Computed values

Fe5Pt6Pd (space group Cmmm, #65) by DFT (PBEsol) -> net spin moment 1.4 μ_B/atom
Pb6SiO8 (space group F-43m, #216) by HSE06 hybrid DFT -> computed band gap 3.2 eV
Nb7Mo (space group I4/mmm, #139) by PET-OMat-S (machine-learned potential) -> wavenumber of the lowest-lying optical phonon at the Brillouin zone centre (negative if imaginary) 101.7 1/cm
Ag2TiS3 (space group Cmc2_1, #36) by r2SCAN meta-GGA -> effective mass of electrons 0.93 m_0
Mg7S2Se2Te3 (space group R3m, #160), -2.25% (11-20) biaxial strain by HSE06 hybrid DFT -> computed band gap 2.3 eV
PuSb (space group P4/mmm, #123) by TM -> N(E) within ~0.2 eV of E_F 1.587 states/eV per atom, mean carrier speed at the Fermi energy 1.898 10⁵ m/s, degree of spin polarisation around E_F 74.06 %, maximum spin magnetic moment on a single atom 5.467 μ_B, energy relative to the Pm-3m phase -39.36 meV per atom [measured: PuSb (Fm-3m): ordered moment 0.63 μB (for Pu)]
Sn2Si5C (space group P3m1, #156) by vdW-DF-cx -> N(E) within ~0.2 eV of E_F 0.260 states/eV per atom
MoTe2, 2D sheet by HSE06 hybrid DFT -> computed band gap 0.0 eV
La2STeH2 (space group P-3m1, #164), uniaxial strain ∥ [1-100]: +3% by PET-MAD-S 1.6+D3(BJ) (machine-learned potential) -> energy relative to the unstrained structure 6.111 meV per atom, applied uniaxial stress (σ > 0 for tension) 3.184 GPa
In3Al2N2P3 (space group R3m, #160), -1% (0001) biaxial strain by WC -> computed band gap 0.0 eV
Ga2CS (space group P-4m2, #115) by r2SCAN meta-GGA -> hole eff. mass (directional harmonic avg.) 0.334 m_0
VGe2 (space group I4/mmm, #139) by PET-OMat-S (machine-learned potential) -> V/N 15 Å³ per atom
Ba3SrSi2O8 (space group Amm2, #38) by r2SCAN meta-GGA -> V/N 14 Å³ per atom
RhCuF6 (space group Cm, #8) by SevenNet-l3i5 (machine-learned potential) (remark: doubtful: it includes the strain energy of another functional's geometry) -> heat of formation -1.4 eV/atom
epsilon-Ti2N (space group P4_2/mnm, #136), +4.5% shear deformation between [110] and [001] by r2SCAN meta-GGA -> average nearest-neighbour interatomic distance 2.054 Å, shortest bond length from N to its first coordination sphere 2.036 Å, longest N bond length in the first coordination shell 2.108 Å
RhB2 (space group Pmmn, #59) by RPA@r²SCAN -> heat of formation 0.0 eV/atom